DFT results

Within HSE06, a (010) slab of ordered Sc₀.₂₅In₀.₂₅Ga₀.₅N (space group #12) (7.8 Å film) is found to have a computed band gap of 0.52 eV. Within r²SCAN, ordered PbIn₁.₅Ga₀.₅O₄ (space group #166) is found to have an energy of formation of -1.68 eV/atom. Within LDA, a (0001) slab of RhIr₃ (about 11 Å thick, with Cu for the outermost Ir) is found to have a density of states within about 0.2 eV of the Fermi level of 1.140 states/eV per atom. CuBa₂AsO (space group #11) was studied in DD-r2SCANH, where its computed band gap equals 1.43 eV.